First-principles data

Calculations on monoclinic LiAgAl₂Te₃Se (Cm, #8) with r²SCAN yield a formation energy of -0.70 eV/atom.
Calculations on hexagonal YZnAs (P6̄m2, #187) with GGA-PBEsol yield a formation energy of -0.79 eV/atom.